{"compound": "O vacancy with added N near the amorphous HfO2/amorphous InGaZn4O7 interface", "system": "0.2 Å into the a-HfO2 from interface 1", "method": "hybrid DFT (HSE06)", "remark": "one site in one model; this method missed its lab check", "14N isotropic hyperfine interaction at the main spin-bearing atom, charge state +4 [MHz]": 47.7}